Calculated properties

r²SCAN+rVV10 gives PtAsBr in P4₂/mmc a quadrupole coupling size (Br) of 227 MHz and a highest NQR line (Br) of 119 MHz.
r²SCAN+U gives henmilite (Ca₂CuB₂O₁₂H₁₂) in P1̄ a quadrupole coupling size (Cu) of 37.3 MHz, a highest NQR line (Cu) of 18.7 MHz, a field gradient Vzz (B) of -0.121 ×10²¹ V/m², a field gradient's asymmetry (B) of 0.91, a quadrupole coupling size (B) of 0.119 MHz and a highest NQR line (B) of 0.067 MHz.